Computed values

pristine α-Al₂O₃(0001), surface Al atom (bonded to 3 O, and to Cl of the adsorbate; 0.4 Å above the adsorbate-free surface's top heavy atom; Al-O 1.72 to 1.75 Å, Al-adsorbate Cl 2.28 Å; one of 3 alike) beside the adsorbed product of the step SiCl3* → SiCl2* + Cl* (earlier: Si2Cl6 dissociates at its bond to SiCl3; SiCl3 = trichlorosilyl), surface coverage 0.73 nm⁻² by HSE06 ΔSCF on r²SCAN+rVV10 geometries (remark: its lab check passed, but had no case like this; its calibration, in a metal, may not carry over; the product may have lower forms) -> core-level Al 2p3/2 binding energy (from the vacuum level of the adsorbate-free surface, calibrated to one measured line) 78.37 eV